Simulation summary

| compound | space group | case | theory | remark | result |
|---|---|---|---|---|---|
| the gas-phase dissociative ionization e⁻ + GaClI2 → GaClI + I⁺ + 2 e⁻ | - | - | CCSD(T)//ωB97X-D3(BJ) | not checked against measurements | 0 K thermochemical threshold energy 13.08 eV |
| a-SiO2 with an OH site density of 4.1 sites/nm² | - | tris(tert-butoxy)(hydroxy)silane adsorbed, cell footprint 1.45 nm², gas pressure set to 10 Pa | transition-state theory on HSE06-D3(BJ)//r²SCAN+rVV10 | not checked against measurements; one patch of a glass that a learned potential made; the slab has a lower form | log10 of the equilibrium site occupancy (fraction of sites) by the intact molecule at 250 °C, neglecting reactions -0.8 |
| GeH4 adsorbed on hydroxylated anatase TiO2(001), with 4.7 terminal OH per nm² | - | coverage 0.78 per nm², intact | r²SCAN+rVV10 | the real surface's reconstruction is left out | shortest nonbonded H···Ti distance between adsorbate H and surface Ti 3.21 Å; largest adsorption-induced change in Ge-H bond length 0.008 Å |
| orthorhombic TiSi2 | Fddd | freestanding (001) thin film (t = 0.64 nm), a < b < c setting, 3 atomic layers thick, ordered F adlayer on the top surface at 5.1 atoms/nm², T = 300 K, transport along [100] | PBEsol on rescaled r²SCAN geometries | not checked against measurements; functionals differ widely on its moments | conductance per unit width in the ballistic limit (Fermi energy shifted by -0.2 eV) 2.91 G₀/nm; conductance per unit width in the ballistic limit (Fermi energy shifted by -0.1 eV) 3.14 G₀/nm; conductance per unit width in the ballistic limit (Fermi energy shifted by +0.1 eV) 4.11 G₀/nm; conductance per unit width in the ballistic limit (Fermi energy shifted by +0.2 eV) 5.06 G₀/nm |
| the gas-phase reaction Sr(OEt)2 → Sr(OEt) + OEt | - | - | CCSD(T)//PBE0-D3(BJ) | not checked against measurements | bond strength as the dissociation enthalpy at T = 298 K 384.7 kJ mol⁻¹ |
| 3C-SiC (F-43m) at a substitutional Te doping level of 7.6×10²⁰/cm³ (1.56% of Si sites) | - | periodically repeated neutral dopants, lattice constants fixed at the undoped r2SCAN values, no SOC | HSE06 on r²SCAN geometries | this method missed its lab check | rigid-band conductivity effective mass of the pure host at the same free-electron density 0.362 m_e; bare plasma frequency ωp of the pristine host under rigid-band n-type doping to the same carrier density 2.40 eV |
| HfZrO4 | Pc | Ga on Hf's site, net spin 1 μB at charge -2 and 0 μB at charge -3 | r²SCAN | one charge is never the lowest (negative U); the same atoms are lower as another defect | configuration coordinate displacement ΔQ for the -2/-3 transition 5.02 amu^½ Å; max. atomic displacement, -2/-3 0.44 Å |
| tetragonal (P4mm) PbTiO3(001) sandwiched between short-circuited V(001) electrodes | - | 16 cation planes thick, ending in TiO2 below and PbO above, bcc V strained to fit the film, abrupt single-domain model, polarized toward the top interface | RPBE on r²SCAN+rVV10 geometries | the same calculation in HSE06 missed its lab check; the electrode is strained by up to 7.9%; carriers spilled into the film in r2SCAN+rVV10, so barriers and fields reflect a pinned band edge, not the interface | conduction-band offset from the electrode Fermi level (P away from the interface) -0.05 eV; n-type Schottky barrier with polarisation pointing towards the interface 0.03 eV; depth of the valence-band maximum below the electrode Fermi level (P away from the interface) 1.86 eV; hole barrier height for polarization directed toward the interface 1.78 eV |
| polar orthorhombic (Pca21) Hf0.5Zr0.5O2 | - | Hf16Zr16O64 SQS (one configuration), (001) film strained biaxially by -2%, collective polarization reversal, o-t-o path | r²SCAN | not checked against measurements | ferroelectric switching barrier 65.6 meV per formula unit; spontaneous polarisation along c, taken as half the switched charge 58.9 μC cm⁻² |
| IrCl(CO)3/SiH2Cl2 thermal ALD process for IrSi on Si-terminated IrSi(011) (b < a < c) | - | doses: 10 Pa for 2 s then 100 Pa for 10 s, with 5 s purges | a mean-field microkinetic model on optB88-vdW//rev-vdW-DF2 (worse than guessing on published processes) | this model missed its lab check; growth from the precursor alone may be false; the model has no sink for the precursor's carbon, so any that stays limits growth; no sign that the precursor is stable; some by-products' volatility is assumed; saturation is unsure, as dense layers rebuild the surface; a dose's limit may be the assumed depth at some temperatures | T_max of the ALD window (temperature scan from 50 to 400 °C) 350 °C |
| monoclinic HfO2 | - | molybdenum interstitial (Mo_i), charge +1, spin 1/2, about C1 symmetry, nucleus: O with 4 Hf at 2.15 to 2.40 Å and 1 Mo at 2.20 Å, 2.2 Å from the atom with the most spin | DD-PBE0 on HSE06 geometries | - | isotropic hyperfine parameter a for ¹⁷O -1.14 MHz; ¹⁷O dipolar hyperfine coupling T (A∥ = a_iso + 2T) -2.37 MHz; CQ(¹⁷O) -2.19 MHz; N↑ − N↓ in the atom's Voronoi cell 0.021 electrons |
| MgO | Fm-3m | recoiling O atom, bonded to 6 Mg, 184-atom cell at 0 K, kicked about 3° off [111], 53° from pointing at a bonded neighbour, on a line that passes 0.2 Å from the Mg atom 3.6 Å ahead | r²SCAN molecular dynamics | - | maximum excursion d_max of the primary knock-on atom (PKA) following a recoil of 35.7 eV 2.55 Å; maximum excursion d_max of the primary knock-on atom (PKA) following a recoil of 42.8 eV 2.64 Å; maximum excursion d_max of the primary knock-on atom (PKA) following a recoil of 51.4 eV 2.72 Å; maximum excursion d_max of the primary knock-on atom (PKA) following a recoil of 61.6 eV 2.80 Å; maximum excursion d_max of the primary knock-on atom (PKA) following a recoil of 67.5 eV 3.19 Å; maximum excursion d_max of the primary knock-on atom (PKA) following a recoil of 74 eV 3.19 Å |
| cubic Ta | Im-3m | freestanding (110) thin film (t = 0.7 nm), slab of 3 atomic layers, ordered Cl adlayer (6.5 atoms/nm²) on the top surface | r²SCAN | - | Cl height above the topmost atom of the film 1.84 Å; smallest Cl adatom–Ta nearest-neighbour separation 2.57 Å |
| gas-phase reaction SnMe3(Me-amd) → SnMe2(Me-amd) + Me | - | Me-amd: N,N'-dimethylacetamidinato | ωB97M(2)//PBE0-D3(BJ) | - | bond strength as the dissociation enthalpy at T = 298 K 292.2 kJ mol⁻¹ |
| Mo substituting for Cu at the (101)[010] symmetric tilt grain boundary in θ-CuAl2 | - | 4.34 solute atoms per nm² | r²SCAN | a lower structure of the clean boundary exists; the solute changed the boundary's structure | shortest molybdenum-aluminum distance 2.57 Å; shortest molybdenum-copper distance 2.98 Å; Bader partial charge on the Mo solute -2.56 e; change in grain boundary normal expansion with respect to the clean boundary 0.13 Å |
| amorphous In-Ga-Zn-O (In:Ga:Zn = 2:1:1) | - | O atom (bonded to 1 Ga and 3 Zn; 3.02 Å from the defect) at an O vacancy (charge +2; the missing O was bonded to 1 In, 2 Ga and 1 Zn; nearest metals Ga at 2.1 Å, Ga at 2.2 Å, In at 2.7 Å, Ga at 3.0 Å and Zn at 3.1 Å) | HSE06 on r²SCAN geometries | such values missed their lab check; a learned potential made the glass; includes a lasting rearrangement of the glass | NQCC C_Q for ¹⁷O 3.51 MHz |
| formation of MoO(NH)Cl2* and H* from MoO(NH2)Cl2* on the Mo/N-terminated β-Mo2N(001) slab | - | - | rev-vdW-DF2 | this method missed its lab check | activation barrier relative to the adsorbed reactant 1.38 eV |
| surface reaction SiH2Cl* → SiHCl* + H* on the Si-terminated PtSi(011) surface (axes b < a < c) | - | - | harmonic transition-state theory on r²SCAN+rVV10//rev-vdW-DF2 | the same calculation in rev-vdW-DF2 missed its lab check on barriers | log10 k_fwd (s⁻¹) at 200 °C 6.7; log10 k_fwd (s⁻¹) at 300 °C 7.6; log10 k_fwd (s⁻¹) at 400 °C 8.3; log₁₀(k_−1/s⁻¹), reverse step, per site with θ = 1 for each reacting adsorbate, T = 300 °C 5.1 |
| neutral Ni atom interacting with a neutral Os atom in vacuum | - | b = 0 trajectory on the lowest electronic state found, as a function of relative translational energy | scalar-relativistic r²SCAN | not checked against measurements; lacks spin-orbit coupling, which matters here | r_min at 1 eV 1.690 Å; r_min at 3 eV 1.624 Å; r_min at 10 eV 1.481 Å; r_min at 30 eV 1.294 Å; r_min at 100 eV 1.065 Å |
| gas-phase proton-transfer reaction MoOCl3 + HI → MoOCl2I + HCl | - | - | transition-state theory with Eckart tunneling on CCSD(T)//ωB97X-D3(BJ) | the same calculation in ωB97M-V missed its lab check on rates; its basis overbinds saddles with such heavy atoms, so the barrier is probably too low | common logarithm of the high-pressure limiting rate coefficient in cm³ molecule⁻¹ s⁻¹ at 100 °C -12.6; common logarithm of the high-pressure limiting rate coefficient in cm³ molecule⁻¹ s⁻¹ at 200 °C -12.8; common logarithm of the high-pressure limiting rate coefficient in cm³ molecule⁻¹ s⁻¹ at 300 °C -12.9; common logarithm of the high-pressure limiting rate coefficient in cm³ molecule⁻¹ s⁻¹ at 400 °C -12.9 |
| β-Si3N4(0001) with 6.0 NH2 and 6.0 NH per nm² | - | reaction N-H* + SiH2(NHtBu)2 → N-SiH(NHtBu)2* + H2 (first ligand exchange), 1.50 nm² cell | r²SCAN+rVV10 | - | zero-point vibrational energy (ZPVE) correction to the barrier from the adsorbed state -0.11 eV; zero-point energy of the transition state relative to that of the isolated reactants -0.11 eV; ZPE correction to E_ads (before reaction) 0.00 eV; ZPE contribution to ΔE_rxn (separated products relative to separated reactants) -0.21 eV |
| zinc-blende AlP | F-43m | interstitial As | HSE | the guest may have taken a host atom's site | distance between As and its nearest neighbor P in the +3 charge state 2.34 Å |
| a-Ga-Zn-O (cation ratio Ga:Zn = 1:5) | - | Zn atom (neighbours O at 1.97, 1.98, 1.99 and 2.00 Å; nearest metal Zn at 2.74 Å; 4.61 Å from the defect) at an O vacancy (charge +1; the missing O was bonded to 1 Ga and 2 Zn; nearest metals Ga at 1.8 Å, Zn at 1.9 Å, Zn at 2.0 Å, Zn at 3.2 Å and Ga at 3.2 Å) | LAK on r²SCAN geometries | not checked against measurements; a learned potential made the glass; the isotropic part lacks core polarization; this form is never the stable one in HSE06 | ⁶⁷Zn isotropic hf coupling 10.1 MHz; principal value of A(⁶⁷Zn) with the smallest magnitude 9.1 MHz; principal ⁶⁷Zn HFCC (middle in magnitude) 9.3 MHz; principal ⁶⁷Zn HFCC (largest in magnitude) 12.0 MHz |
| free-standing (001) slab of polar orthorhombic (Pca21) ZrO2 with 6 cation layers | - | polar axis along c, 4 H2O adsorbed on each surface and 1 H⁺ transferred from the positive to the negative surface per 27 Å² cell | r²SCAN+rVV10 | not checked against measurements; some molecules are loosely bound and turn easily; sensitive to the arrangement of H; the k-mesh can miss a band edge | χ (bulk CBM, P⁺ surface) 2.17 eV; depth of the bulk conduction band minimum below the vacuum level of the negative polar face 2.39 eV |